Calculated properties

With MS0, we obtain for O substituting for N (site 2 of 3) in Cr3N2 in C2/m (1 in 18) a N(E) within ~0.4 eV of EF of 0.714 states/eV per atom.

With PBEsol, we obtain for a scandium atom occupying a calcium lattice site (site 1 of 2) in Ca3MnN4 in Pmn2_1, orthorhombic (1 in 12) a N(E) within ~0.4 eV of EF of 0.308 states/eV per atom, a spin polarization near EF of 91.65 %, a net magnetic moment of the simulation cell (spin only) of 5 μB and a maximum spin magnetic moment on a single atom of 1.064 μB.

Calculations on NbW2Mo5 in I4/mmm, tetragonal with r2SCAN+D3(BJ) yield a N(E) within ~0.4 eV of EF of 0.463 states/eV per atom.

Calculations on a manganese atom occupying a cobalt lattice site in ZrCo4Pd in F-43m, cubic (1 in 16) with PBEsol yield a N(E) within ~0.4 eV of EF of 1.224 states/eV per atom, a spin polarization near EF of -59.15 %, a net magnetic moment of the simulation cell (spin only) of 23.32 μB and a maximum spin magnetic moment on a single atom of 2.639 μB.

Calculations on La2Au3Ag in Fmmm, orthorhombic with PBEsol yield a N(E) within ~0.4 eV of EF of 0.737 states/eV per atom.

With rMS-RPBEl, we obtain for an oxygen atom occupying a carbon lattice site (next to 6 Zr) in ordered Hf1.5Zr1.5CN2 in P3m1, trigonal (1 in 6) a N(E) within ~0.4 eV of EF of 0.263 states/eV per atom.

With PBEsol, we obtain for PtAuMg2 in R-3m, rhombohedral a N(E) within ~0.4 eV of EF of 0.392 states/eV per atom.

Calculations on Pt16ZrSn15 in P-6m2, hexagonal with r2SCAN+SOC yield a N(E) within ~0.4 eV of EF of 0.350 states/eV per atom.

With HSE06+D3(BJ), we obtain for a lead atom occupying an antimony lattice site (site 2 of 2) in AuSb4Te7 in P-3m1, trigonal (1 in 12) a N(E) within ~0.4 eV of EF of 0.307 states/eV per atom.

With r2SCAN+SOC, we obtain for VPd12 in Im-3, cubic a N(E) within ~0.4 eV of EF of 1.180 states/eV per atom.

Calculations on a germanium atom occupying an aluminum lattice site (2-fold site) in RhAl3 in P4_2/mnm, tetragonal (1 in 24) with HSE06 yield a N(E) within ~0.4 eV of EF of 0.172 states/eV per atom.

With r2SCAN+SOC, we obtain for a neutral indium vacancy in BaAg3In4 in P4/mmm, tetragonal (32-atom cell) a N(E) within ~0.4 eV of EF of 0.431 states/eV per atom.

With optB88-vdW, we obtain for A15 Ta3Sn a N(E) within ~0.4 eV of EF of 1.005 states/eV per atom.

Calculations on a neutral nickel vacancy (4-fold site) in ScNi6P4 in P-6m2, hexagonal (33-atom cell) with HSE06 yield a N(E) within ~0.4 eV of EF of 0.325 states/eV per atom.

Calculations on ZrTa7C4 in P3m1, trigonal with r2SCAN yield a N(E) within ~0.4 eV of EF of 0.352 states/eV per atom, a Voigt–Reuss–Hill shear modulus of 141.5 GPa, an isotropic Young's modulus in the Voigt–Reuss–Hill (VRH) scheme of 357.4 GPa, an E_mix (ref. Ta2C and Zr2C, both P-3m1) of 16.81 meV atom⁻¹, a Poisson's ratio (Voigt–Reuss–Hill average) of 0.263 and a longitudinal wave speed cL in a polycrystal of 5.661 km/s.

With LDA, we obtain for neutral antisite yttrium on the palladium sublattice in YPdGa2 in Cmcm, orthorhombic (32-atom cell) a N(E) within ~0.4 eV of EF of 0.457 states/eV per atom.

Calculations on cubic CaAuBi with r2SCAN+D3(BJ)-ATM yield a N(E) within ~0.4 eV of EF of 0.113 states/eV per atom.

With LDA, we obtain for a titanium atom occupying a chromium lattice site in breathing pyrochlore CuInCr4S8 (1 in 8) a N(E) within ~0.4 eV of EF of 0.221 states/eV per atom, a spin polarization near EF of -40.87 %, a net magnetic moment of the simulation cell (spin only) of 20 μB and a maximum spin magnetic moment on a single atom of 2.758 μB.

With LDA, we obtain for Zr2Ir6B in Fm-3m a N(E) within ~0.4 eV of EF of 0.396 states/eV per atom.

With PBEsol, we obtain for ZrV3C4 in R-3m, rhombohedral a N(E) within ~0.4 eV of EF of 0.471 states/eV per atom.

With HSE12s, we obtain for TaWN2 in Cmc21 a N(E) within ~0.4 eV of EF of 0.352 states/eV per atom.

With r2SCAN, we obtain for Hf2RhAl3 in R-3m, rhombohedral a N(E) within ~0.4 eV of EF of 0.679 states/eV per atom.

With PBEsol, we obtain for Sc3Pt3CuGe2 in P31m, trigonal a N(E) within ~0.4 eV of EF of 0.527 states/eV per atom.

Calculations on a neutral sulfur vacancy (next to 2 Cu and 1 S) in AgCuS6 in P-1, triclinic (32-atom cell) with HSE12s yield a N(E) within ~0.4 eV of EF of 0.272 states/eV per atom.